Calculated properties

According to r2SCAN meta-GGA, CuMnGaSe3 (space group Cm) has a density ρ of 5.15 g cm⁻³, an energy relative to competing phases of 22 meV per atom and a cohesive energy Ec of 3.60 eV per atom. According to r2SCAN meta-GGA, double perovskite Ca₂InO₆Os has a density ρ of 6.53 g cm⁻³, an energy relative to competing phases of 0 meV per atom and a cohesive energy Ec of 5.42 eV per atom.